Simulation summary

orthorhombic VLaSrO4 (space group Cmcm, #63) / DFT (PBEsol) / net magnetization: 0.26 μB/atom
orthorhombic Al2Fe3B2 (space group Cmmm, #65), (100) surface, t_film = 4.3 Å / DFT (PBEsol) / net magnetization: 0.56 μB/atom
tetragonal Ni4Pt5 (space group I4/mmm, #139), (110) surface, t_film = 17.0 Å / DFT (PBEsol) / net magnetization: 0.50 μB/atom
KNaGdTaO5 (space group P4/nmm) / DFT (PBEsol) / net magnetization: 0.78 μB/atom
trigonal CrLiCs2Br6 (space group P-3m1, #164), (10-10) surface, t_film = 6.4 Å / HSE06 hybrid DFT / net magnetization: 0.30 μB/atom
monoclinic AgCr2S4 (space group C2/m, #12) / HSE06 hybrid DFT / net magnetization: 0.72 μB/atom
Ni2Co6Fe, thin (001)-oriented layer, around 10 Å in thickness, indices relative to the ordered structure's axes / MS-PBEl / net magnetization: 1.66 μB/atom
tetragonal Pt2Co (space group I4/mmm, #139), (100) surface, t_film = 4.0 Å / DFT (PBEsol) / net magnetization: 1.00 μB/atom